{"formula": "α-cristobalite SiO2(101) with 4.9 Q³ silanols/nm²", "case": "C atom (in C9H17N2O3Zr; bonded to 3 H and N; one of 3 alike) of the adsorbed product of the step O-Zr(C5H5)(NMe2)2* + O3 → O-Zr(C5H5)(NMe2)(NMeCH2-OOOH)* (earlier: ZrCp(NMe2)3 binds at O-H and loses NMe2 as HNMe2), adsorbed at an areal density of 0.61/nm²", "xc": "r2SCAN on r2SCAN+rVV10 geometries", "remark": "the product may have lower forms", "adsorbate's gain of Bader electrons with the core hole (which overstates the charge transfer)": 0.09, "range of the initial-state C 1s shifts over the like atoms (highest less lowest) [eV]": 0.23}